gas-phase ligand exchange Ti(CH3)Cl3 + Al(N(CH3)2)3 → Ti(N(CH3)2)Cl3 + Al(N(CH3)2)2(CH3) / ωB97X-D3(BJ) / distance between the newly bonded Ti and N atoms in the first product: 1.81 Å / Ti-N Mayer BO (bond formed, product 1): 1.24 / q_Ti (Hirshfeld, product 1): 0.43 e / d(Al–C) of the new bond in the second product: 1.95 Å / Mayer bond order of the new Al-C bond in the second product: 1.10 / Hirshfeld charge at the Al center of the second product: 0.57 e
water-solvated TiF3-NHTi(OH)3, pre-attack state, target bond denoted by the dash / B3LYP-D4/C-PCM / distance between the central Ti and the leaving N: 1.831 Å
product complex of the gas-phase ligand exchange Ti(N(CH3)2)4 + AlI3 → Ti(N(CH3)2)3I + Al(N(CH3)2)I2, multiplicity: singlet / ωB97X-D3(BJ) / distance between the Ti and N atoms whose bond is broken in the reaction: 2.24 Å / bond order (Mayer) of the Ti–N bond broken on going from reactants to products: 0.44 / distance between the Al and I atoms whose bond is broken in the reaction: 5.05 Å / bond order (Mayer) of the Al–I bond broken on going from reactants to products: 0.00 / Ti-I internuclear distance for the bond formed in going from reactants to products: 2.69 Å / MBO of the Ti–I bond that forms in the reaction: 1.10
the second transition state in the aqueous cleavage of the Ti-N bond of TiF3-NH2 (a cluster model of the oxidised surface of a nitride of Ti) by HCl, 3 further explicit waters, etchant at 1 mol/L, its parts already together, a path on which the metal first binds the new group; at this point: Ti-N breaks / B3LYP-D4/C-PCM / distance between the central Ti and the leaving N: 3.031 Å / absolute value of the imaginary frequency: 127 cm-1
second intermediate in the aqueous cleavage of the Ti-N bond of TiF3-NH2 (a cluster model of the oxidised surface of a nitride of Ti) by H3PO4, 3 further explicit waters, etchant at 1 mol/L, a path on which the metal first binds the new group; at this point: with the bond whole and a new group other than water on the metal / B3LYP-D4/C-PCM / distance between the central Ti and the leaving N: 2.218 Å
transition state of the gas-phase protolysis Ti(N(CH3)2)3Cp + N2H4 → Ti(N(CH3)2)2(NH2NH)Cp + HN(CH3)2, singlet reaction channel / ωB97X-D3(BJ) / r(Ti–N) for the bond being broken: 2.27 Å / bond order (Mayer) of the Ti–N bond undergoing cleavage: 0.53 / r(H–N) for the bond being broken: 1.23 Å / bond order (Mayer) of the H–N bond undergoing cleavage: 0.54 / r(Ti–N) for the bond being formed: 2.20 Å / Mayer bond order of the forming Ti-N bond: 0.70